DFT results

1. NaGe6 in Cmcm, #63: DFT (PBEsol) enthalpy of formation -0.01 eV atom⁻¹
2. MgLa2Cu4Si3 in P-4m2, #115, Hg dopant on a Mg site, 1 of 4 replaced: r2SCAN meta-GGA ΔE_sub 0.27 eV
3. NiPS in Pca2_1, #29, neutral Ni monovacancy, 24-atom supercell, referenced to the pure elements: HSE06 hybrid DFT (remark: doubtful: it includes the strain energy of another functional's geometry) ΔE_f 2.14 eV
4. CaMg6Cu6 in P6/mmm, #191, neutral antisite Ca on the Mg sublattice (14-fold site), 39 atoms/cell: r2SCAN meta-GGA mean density of states in a window of roughly ±0.4 eV centred on E_F 0.396 states/eV per atom
5. SrCaF2 in R-3m, O substituting for F, 6.25% O: OFR2 (remark: doubtful: the average over energy may be far from the value at the Fermi level itself, and can even change the other way) mean density of states in a window of roughly ±0.4 eV centred on E_F 0.283 states/eV per atom
6. W2S3Se in Pc, #7, neutral antisite S on the W sublattice (next to 4 S and 2 Se), 48-atom supercell, referenced to the pure elements: HSE06+D3(BJ) (remark: doubtful: it includes the strain energy of another functional's geometry) ΔE_f 5.89 eV
7. (0 0 1) orthorhombic YCrO3 surface, film thickness 7.8 Å: CHGNet 0.3.0 (machine-learned potential) (remark: not the ground state) specific surface energy 1.13 J m-2
8. ScRh6As4 in P-6m2, Si substituting for As (9-fold site), 1 in 12: DFT (PBEsol) ΔE_sub -1.28 eV
9. RbK2SnSb3 in Cm, #8: DFT (PBEsol) lowest optical-branch frequency at the BZ center (negative for an imaginary mode) 44.04 cm^-1
10. Cs3MnCl5 in I4/mcm, #140: r2SCAN meta-GGA maximum local spin moment 4.386 μ_B
11. (11-20) CaYPt4Sn2 surface in P-6m2, #187, film thickness 4.5 Å: r2SCAN meta-GGA average nearest-neighbor distance 2.703 Å, slab thickness between the outermost nuclei 2.636 Å, minimum distance between any two atoms 2.642 Å
12. ScI3, Ti substituting for Sc in a sheet, 1 in 8: r2SCAN meta-GGA calculated E_gap (HOMO-LUMO) 0.789 eV
13. D019 MoIr3: r2SCAN+SOC mean density of states in a window of roughly ±0.2 eV centred on E_F 0.586 states/eV per atom
14. PtNi5Al6 in Pmmm, #47, neutral antisite Pt on the Al sublattice (next to 6 Al, 6 Ni and 2 Pt), 24-atom supercell, referenced to the pure elements: DFT (PBEsol) ΔE_f 0.73 eV
15. Sr3Rh4Zn2 in C2/m, #12: r2SCAN meta-GGA minimum distance between any two atoms 2.530 Å
16. Ta10Ga6N in P-31m, #162, Al dopant on a Ga site, 1 of 12 replaced: DFT (PBEsol) (remark: doubtful: the average over energy may be far from the value at the Fermi level itself, and can even change the other way) mean density of states in a window of roughly ±0.4 eV centred on E_F 0.406 states/eV per atom